HfSnSi2O8 (space group I-4m2), -3.6% biaxial strain in the (001) plane, other dimensions held by DFT (PBE) → mean distance to the closest neighbouring atom 1.688 Å, shortest Si–neighbor distance in the first coordination shell 1.614 Å, maximum first-shell Si–neighbour separation r_max 1.622 Å
Mg2ZnO3 (space group P-3m1, #164), ε_biax = +2% in the (0001) plane by WC → theoretical minimum vertical band gap 3.262 eV
Nb2S3Te (space group Imm2, #44) by optB88-vdW → theoretical energy band gap 0.00 eV
InGaNSb (space group Pmm2, #25) by DFT (PBEsol) (remark: without LO-TO splitting) → highest-frequency Γ mode without LO–TO splitting 555 cm^-1
Rb2BaMgP2O8 (space group P-3m1) by SevenNet-0+D3(BJ) (machine-learned potential) → average volume per atom 14.1 A^3/atom
BiSc5Se2Te7, sheet by BLYP (remark: doubtful) → CBM depth below vacuum 4.57 eV
PbSnSeTe (space group P4/mmm, #123) by DFT (r2SCAN) → average volume per atom 31.0 A^3/atom
In3Ga3AlSb7 (space group R3m, #160), -3% uniaxial deformation along [0001] by LAK → strain energy 8.206 meV per atom, uniaxial stress σ (positive in tension) -2.523 GPa
SrPbZr2O6 (space group P4/mmm) by DFT (r2SCAN) → average volume per atom 14.4 A^3/atom
SnWO5 (space group Pm, #6) by DFT (PBE) → shortest O–neighbor distance in the first coordination shell 1.795 Å, maximum first-shell O–neighbour separation r_max 2.193 Å
lithium thioantimonate (space group I-43m, #217) by DFT (r2SCAN) → conduction-band effective mass 1.22 m0
MnFePtCo (space group P4mm), -4.5% uniaxial strain along [001] by CHGNet 0.3.0 (machine-learned potential) → strain energy 3.434 meV per atom, uniaxial stress σ (positive in tension) -1.504 GPa
Ga2AsCl (space group Pmn2_1, #31), ε_biax = -2% in the (001) plane by HSE06@PBE → theoretical minimum vertical band gap 1.952 eV
Ba2SrSi6N2O12 (space group P3, #143), under an applied pressure of 6 GPa by HSE06@PBE → theoretical energy band gap 6.59 eV
Ag2HgV2O7 (space group P-42_1m, #113) by DFT (r2SCAN) → largest local magnetic moment (spin contribution) 0.000 μ_B
Be2TaVC2 (space group P-6m2, #187) by DFT (r2SCAN) → theoretical energy band gap 0.00 eV